First-principles data

CoCu<sub>3</sub>Si<sub>8</sub>P<sub>12</sub> (P1, #1)
functional: r²SCAN
enthalpy of formation: -0.26 eV per atom